- TaOsTe4 (Pmn21): r²SCAN+rVV10 mean atomic volume 26 A^3/atom